{"formula": "Cd3Hg3SSe5", "sg": "P3m1", "case": "neutral S interstitial, 36-atom cell, from the pure elements", "xc": "DFT (r2SCAN)", "ΔEf [eV]": 1.25}
{"formula": "ordered Sn0.125Si0.375Ge0.5", "sg": "P-43m", "case": "neutral Sn monovacancy, 32-atom cell, from the pure elements", "xc": "DFT (PBEsol)", "ΔEf [eV]": 2.53}
{"formula": "CaCdO2", "sg": "P-4m2", "case": "neutral Ca monovacancy, 32-atom cell, from the pure elements", "xc": "DFT-LDA", "remark": "doubtful: it includes the strain energy of another functional's geometry", "ΔEf [eV]": 9.94}
{"formula": "Bi2Sb2Se3Te3", "case": "neutral Te-on-Se antisite (next to 1 Bi and 2 Sb) in a sheet, 20-atom cell, from the pure elements", "xc": "DFT-LDA", "remark": "doubtful: it includes the strain energy of another functional's geometry", "ΔEf [eV]": 0.14}
{"formula": "cristobalite-type BAsO4", "sg": "I-4", "case": "neutral As vacancy, 30-atom cell, from the pure elements", "xc": "DFT (PBE)", "remark": "doubtful: it includes the strain energy of another functional's geometry", "ΔEf [eV]": 7.30}
{"formula": "GaAlO3", "sg": "R3m", "case": "neutral Al vacancy (6-fold site), 40-atom cell, from the pure elements", "xc": "DFT (PBEsol)", "ΔEf [eV]": 11.12}
{"formula": "MgSn2O4", "sg": "Imma", "case": "neutral O vacancy (3-fold site), 28-atom cell, from the pure elements", "xc": "DFT (r2SCAN)", "remark": "doubtful: it includes the strain energy of another functional's geometry", "ΔEf [eV]": 3.62}
{"formula": "AlHgInTe4", "sg": "I-4", "case": "neutral Te antisite on the In site, 35-atom cell, from the pure elements", "xc": "DFT (PBEsol)", "ΔEf [eV]": 2.21}
{"formula": "Ge2SbScTe5", "sg": "P3m1", "case": "neutral Te monovacancy (next to 3 Sc), 36-atom cell, from the pure elements", "xc": "rev-vdW-DF2", "ΔEf [eV]": 3.24}
{"formula": "ordered HfGe0.5Si0.5O4", "sg": "I-4", "case": "neutral Hf monovacancy (site 2 of 2), 24-atom cell, from the pure elements", "xc": "PW91", "remark": "doubtful: it includes the strain energy of another functional's geometry", "ΔEf [eV]": 16.80}
{"formula": "FeSi-type OsSi", "case": "neutral Os monovacancy, 32-atom cell, Si-rich", "xc": "DFT (PBE)", "remark": "doubtful: it includes the strain energy of another functional's geometry", "ΔEf [eV]": -0.29}
{"formula": "BeCo2Si", "sg": "Fm-3m", "case": "neutral Co antisite on the Be site, 32-atom cell, from the pure elements", "xc": "DFT (PBE)", "remark": "doubtful: it includes the strain energy of another functional's geometry", "ΔEf [eV]": 2.00}
{"formula": "δ′-NbN", "sg": "P63/mmc", "case": "neutral N interstitial, 36-atom cell, Nb-rich", "xc": "DFT (PBE)", "remark": "doubtful: it includes the strain energy of another functional's geometry", "ΔEf [eV]": 7.14}
{"formula": "BRh", "sg": "P6_3/mmc", "case": "neutral C at an interstitial site, 32-atom cell, B-rich", "xc": "PET-OMat-S (machine-learned potential)", "ΔEf [eV]": 3.97}
{"formula": "YAuPb", "sg": "F-43m", "case": "neutral Y-on-Pb antisite, 24-atom cell, from the pure elements", "xc": "WC", "remark": "doubtful: it includes the strain energy of another functional's geometry", "ΔEf [eV]": 1.27}
{"formula": "Ge3Si3N8", "sg": "C2", "case": "neutral N vacancy (site 2 of 4), 28-atom cell, from the pure elements", "xc": "PET-OMat-S (machine-learned potential)", "ΔEf [eV]": 2.85}